Calculated properties

Crystal & Space group & Functional & Magnetic moment [μB per atom] \\
\hline
Mo2As3 & C2/m & DFT (r2SCAN) & 0.00 \\
SnHf$_3$C & Cmcm & DFT (r2SCAN) & 0.00 \\
Pt$_6$Ca$_2$Si & C2/m & DFT (r2SCAN) & 0.00 \\
InMgBr$_3$ & P6$_3$/mmc & r2SCAN+rVV10 & 0.00 \\
chalcopyrite CdGeP$_2$ & I$\bar{4}$2d & r2SCAN+rVV10 & 0.00 \\
Hf3GeO8 & P-43m & r2SCAN+rVV10 & 0.00 \\
SnBaSb$_2$ & I4/mcm & r2SCAN+rVV10 & 0.00 \\
InCd$_2$CuSe$_4$ & I$\bar{4}$2m & r2SCAN+rVV10 & 0.00 \\
Mo2TeSe3 & P3m1 & vdW-DF-cx & 0.00 \\
pašavaite (Pb$_2$Pd$_3$Te$_2$) & - & DFT (r2SCAN) & 0.00 \\
Pa3Au4Zn2 & C2/m & r2SCAN+rVV10 & 0.00 \\
RuNiP$_6$ & C2/m & r2SCAN+rVV10 & 0.00 \\
InBiS$_4$ & P2/m & vdW-DF3-opt2 & 0.00 \\
ordered Mg$_{0.2}$Zn$_{0.8}$Se & Cmc2$_1$ & DFT (r2SCAN) & 0.00 \\
PbTl$_2$O$_4$ & Fd$\bar{3}$m & DFT (r2SCAN) & 0.00 \\
Ge3N4 & P31c & DFT (r2SCAN) & 0.00 \\